DFT results

Task: estimate the one-shot HSE06 on r2SCAN+rVV10 orbitals and geometries result for a free-standing (111) film of 5 cation layers cut from polar orthorhombic (Pca21) HfO2 (polar axis c, with 1 × (O added as a peroxide) on each face per 45 Å² cell) (remark: this method missed its lab check; the k-mesh can miss a band edge).
Answer: ionisation energy from the bulk band edge (polarisation's positive face) 7.19 eV and depth of the bulk valence band maximum below the vacuum level of the negative polar face 9.70 eV

Q: What does r2SCAN+rVV10 give for a free-standing (101) film of 8 cation layers cut from polar orthorhombic (Pca21) Hf0.5Zr0.5O2 (polar axis c, Hf and Zr in alternate planes, at +3% biaxial strain, bare) (remark: not checked against measurements; it may have no barrier to the lower form; only metastable; the k-mesh can miss a band edge)?
A: The ionization energy I at the face with positive polarization charge is 5.30 eV, the VBM depth below the vacuum level of the negative polar face is 6.37 eV, the depth of the conduction band minimum below the vacuum level of the positive polar face is 1.85 eV, the electron affinity χ of the negatively poled surface is 2.93 eV and the calculated E_gap (counting any surface states) is 3.4 eV.

Q: What does HSE06 on r2SCAN+rVV10 geometries give for a vacuum-separated ZrO₂ (010) slab containing 6 cation layers and constructed from the monoclinic structure (space group P21/c) (adsorbate density 1 HF/27 Å² on each face) (remark: this method missed its lab check; sensitive to the arrangement of H; the k-mesh can miss a band edge)?
A: The ionisation energy I from bulk Ev (mean of top and bottom faces) is 8.59 eV.